Formula & Case & Theory & Remark & C$_{Q}$(⁶⁹Ga) [MHz] & Spin-up minus spin-down electron count in the atom's Voronoi cell [electrons] \\
\hline
gallium nitride (GaN) & Sb substitutional on N, charge +2, spin 1, about C1 symmetry, nucleus: Ga with 3 N at 1.89 to 1.90 Å and 1 Sb at 2.51 Å, 2.51 Å from the atom with the most spin & DD-PBE0 on HSE06 geometries & the ground state is unsure & 60.0 & 0.103 \\